Simulation summary

Within mTASK, MoSn3Se8 in P3m1 (remark: doubtful) is found to have an electronic density of states near the Fermi level (within about 0.4 eV) of 0.213 states/eV per atom.
Within vdW-DF-C09, Zr2TaMoGe2 in Pmc21, No. 26 is found to have an electronic density of states near the Fermi level (within about 0.4 eV) of 0.341 states/eV per atom.
Mn2Co3Ga in P-3m1 was studied in DFT (LDA), where its electronic density of states near the Fermi level (within about 0.4 eV) equals 0.762 states/eV per atom, its spin polarization around the Fermi energy equals 65.96 % and its largest local magnetic moment (spin contribution) equals 2.542 μB.
Sc$_7$Ni$_2$Te$_2$ in Imm2, #44 was studied in OFR2, where its electronic density of states near the Fermi level (within about 0.4 eV) equals 0.883 states/eV per atom.
Within optB88-vdW, RaSrCaFeS6 in F-43m (no spin) is found to have an electronic density of states near the Fermi level (within about 0.4 eV) of 1.192 states/eV per atom.
Mg$_5$Ni$_6$Al in Immm, #71 (on the lattice of Mg5Pt6Al) was studied in AM05, where its electronic density of states near the Fermi level (within about 0.4 eV) equals 0.504 states/eV per atom.
Cu$_7$S$_5$SeTe in R3m, #160 (at 3 GPa) was studied in DFT (r2SCAN), where its electronic density of states near the Fermi level (within about 0.4 eV) equals 0.718 states/eV per atom.
HfIrSb in P-42m, #111 was studied in DFT (LDA), where its electronic density of states near the Fermi level (within about 0.4 eV) equals 0.334 states/eV per atom.
Mg3TaO4 in Cmmm was studied in revTPSS, where its electronic density of states near the Fermi level (within about 0.4 eV) equals 0.304 states/eV per atom.
ordered Al$_{4.5}$In$_{1.5}$N in P-3m1, #164 was studied in PBEsol+SOC, where its electronic density of states near the Fermi level (within about 0.4 eV) equals 0.349 states/eV per atom.
Within DFT (r2SCAN), Ti$_2$MoSn in P4$_2$/mmc, #131 is found to have an electronic density of states near the Fermi level (within about 0.4 eV) of 1.218 states/eV per atom.
Within DFT-PBEsol, Y$_4$Hf$_2$As$_5$P in Cm, #8 (+1.2% uniaxial strain along [010]) is found to have an electronic density of states near the Fermi level (within about 0.4 eV) of 0.286 states/eV per atom, an energy relative to the unstrained structure of 1.275 meV atom⁻¹ and a longitudinal stress in uniaxial tension (+) or compression (−) of 1.599 GPa.
Within BEEF-vdW, TaRuP in Pnma, #62 is found to have an electronic density of states near the Fermi level (within about 0.4 eV) of 0.353 states/eV per atom.
Sn$_4$SSe$_6$Te in P3m1, #156 was studied in r2SCAN+D3(BJ), where its electronic density of states near the Fermi level (within about 0.4 eV) equals 0.133 states/eV per atom, its VRH shear modulus G equals 17.70 GPa, its Young's modulus (Voigt–Reuss–Hill average) equals 44.78 GPa, its elastic modulus C$_{11}$ equals 100.6 GPa, its elastic modulus C$_{12}$ equals 33.14 GPa and its elastic modulus C$_{13}$ equals 12.82 GPa.
Sc$_6$AgTeSe in P-62m, #189 was studied in hybrid DFT (HSE06), where its electronic density of states near the Fermi level (within about 0.4 eV) equals 0.709 states/eV per atom.
Within TM, orthorhombic MnCoSi in Pnma, #62 (-1% uniaxial strain along [010]) is found to have an electronic density of states near the Fermi level (within about 0.4 eV) of 0.492 states/eV per atom, a spin polarization around the Fermi energy of -29.90 % and a largest local magnetic moment (spin contribution) of 3.087 μB. When unstrained MnCoSi (TiNiSi type, Pnma) is measured, the ordered moment is 2.6 μB (for Mn).
BaSnCuSe$_3$ in P2$_1$/m, #11 (+2% biaxial strain in the (010) plane, other dimensions held) was studied in DFT-PBEsol, where its electronic density of states near the Fermi level (within about 0.4 eV) equals 0.474 states/eV per atom, its energy relative to the unstrained structure equals 4.980 meV atom⁻¹ and its average of the two in-plane principal stresses (tension taken as positive) equals 1.385 GPa.
Mg$_4$Pd$_6$SnPb in C2/m, #12 was studied in DFT (r2SCAN), where its electronic density of states near the Fermi level (within about 0.4 eV) equals 0.346 states/eV per atom.
Within LAK, HgScAu in Cmcm is found to have an electronic density of states near the Fermi level (within about 0.4 eV) of 0.525 states/eV per atom.
Ti$_3$MoPd$_2$ in P-3m1, #164 was studied in BEEF-vdW, where its electronic density of states near the Fermi level (within about 0.4 eV) equals 1.046 states/eV per atom.
HfZr$_2$Ni$_4$Ge$_4$ in Immm, #71 (+1% uniaxial strain along [100], other dimensions held) was studied in vdW-DF2, where its electronic density of states near the Fermi level (within about 0.4 eV) equals 0.449 states/eV per atom.
TaCoNiGa in P-42m, #111 was studied in hybrid DFT (HSE06), where its electronic density of states near the Fermi level (within about 0.4 eV) equals 0.223 states/eV per atom, its spin polarization around the Fermi energy equals -0.75 % and its largest local magnetic moment (spin contribution) equals 1.661 μB.
TaNiGe in Pnma, #62 was studied in DFT-PBEsol, where its electronic density of states near the Fermi level (within about 0.4 eV) equals 0.548 states/eV per atom.
ZrPd2Si3 in I4/mmm (on the lattice of ZrNi2Si3) was studied in DFT (r2SCAN), where its electronic density of states near the Fermi level (within about 0.4 eV) equals 0.282 states/eV per atom.